{"compound": "polar orthorhombic ZrO2 with both Ge substitution (3.12% of cation sites) and uncompensated O-site vacancies (3.12% of O sites)", "system": "cell and ions relaxed to zero stress, single Zr31GeO62 SQS cell", "method": "r²SCAN", "remark": "not checked against measurements", "a-axis length [Å]": 5.295, "b-axis lattice constant [Å]": 5.068, "lattice constant c [Å]": 5.109}
{"compound": "Y–Ge co-doped polar o-phase Hf0.5Zr0.5O2 (Pca2_1) with Y on 12.5% and Ge on 6.25% of cation sites, compensated by vacancies on 3.12% of O sites", "system": "cell and ions relaxed to zero stress, single Hf13Zr13Y4Ge2O62 SQS cell", "method": "HSE", "remark": "not checked against measurements", "a-axis length [Å]": 5.256, "b-axis lattice constant [Å]": 5.089, "lattice constant c [Å]": 5.118}
{"compound": "layered hexagonal (held flat) GaN with Y on 16.7% of the cation sites", "system": "clamped to the wurtzite phase's (0001) plane at -2% biaxial strain, one quasi-random Ga40Y8N48 cell", "method": "DFT-LDA", "remark": "not checked against measurements", "a-axis length [Å]": 3.192, "lattice constant c [Å]": 5.562}
{"compound": "perovskite phase of CdZrO3", "system": "SG R3c, σ_ij = 0, pseudocubic a ≤ b ≤ c", "method": "r2SCAN+rVV10", "unit-cell dimension a [Å]": 4.012, "b-axis length [Å]": 4.012, "lattice parameter c [Å]": 4.012, "volume per f.u. [Å3]": 64.43}
{"compound": "polar orthorhombic (Pca21) HfO2 with Ti on 12.5% of the cation sites", "system": "(111) film, ε_xx = ε_yy = 0%, single SQS cell (Hf28Ti4O64)", "method": "GGA-PBEsol", "remark": "not checked against measurements", "a-axis length [Å]": 5.212, "b-axis lattice constant [Å]": 4.972, "lattice constant c [Å]": 5.013}
{"compound": "La-doped polar orthorhombic Hf0.5Zr0.5O2 (Pca2₁) with La on 12.5% of cation sites and charge-compensating vacancies on 3.12% of O sites", "system": "cell and ions relaxed to zero stress, single Hf14Zr14La4O62 SQS cell", "method": "HSE", "remark": "not checked against measurements; the polar phase is strongly distorted", "a-axis length [Å]": 5.303, "b-axis lattice constant [Å]": 5.120, "lattice constant c [Å]": 5.162}
{"compound": "ZnO (wurtzite), Be content 8.33% of cation sites", "system": "(0001) film, ε_xx = ε_yy = -3%, single SQS cell (Zn44Be4O48)", "method": "DFT-LDA", "remark": "not checked against measurements", "a-axis length [Å]": 3.047, "lattice constant c [Å]": 5.227}
{"compound": "GaN (wurtzite), Sc content 50% of cation sites", "system": "(0001) film, ε_xx = ε_yy = -1%, single SQS cell (Ga24Sc24N48)", "method": "DFT-LDA", "remark": "not checked against measurements", "a-axis length [Å]": 3.325, "lattice constant c [Å]": 5.100}
{"compound": "Ba-alloyed SrTiO3 perovskite with 4 Ba on the Sr sublattice per 8 formula units", "system": "1 SQS, stress = 0, SG Cc, pseudocubic a ≤ b ≤ c", "method": "DFT-LDA", "remark": "not checked against measurements", "unit-cell dimension a [Å]": 3.898, "b-axis length [Å]": 3.898, "lattice parameter c [Å]": 3.907, "volume per f.u. [Å3]": 59.37, "average M–X–M angle between connected octahedra [deg]": 175.9}
{"compound": "Y-doped polar orthorhombic Hf0.5Zr0.5O2 (Pca2₁) with Y on 6.25% of cation sites and charge-compensating vacancies on 1.56% of O sites", "system": "(111) film, ε_xx = ε_yy = -2%, single SQS cell (Hf15Zr15Y2O63)", "method": "GGA-PBEsol", "remark": "not checked against measurements", "a-axis length [Å]": 5.202, "b-axis lattice constant [Å]": 5.018, "lattice constant c [Å]": 5.065}
{"compound": "rocksalt Al0.67Sc0.33N co-doped with 2.08% Mg on the cation sublattice and 2.08% O on the anion sublattice", "system": "cell and ions relaxed to zero stress, single Al31Sc16MgN47O SQS cell", "method": "r2SCAN+rVV10", "remark": "not checked against measurements", "a-axis length [Å]": 4.217}
{"compound": "Zn0.67Mg0.33O (wurtzite), Sr content 4.17% of cation sites", "system": "cell and ions relaxed to zero stress, single Zn30Mg16Sr2O48 SQS cell", "method": "HSE", "remark": "not checked against measurements", "a-axis length [Å]": 3.287, "lattice constant c [Å]": 5.205}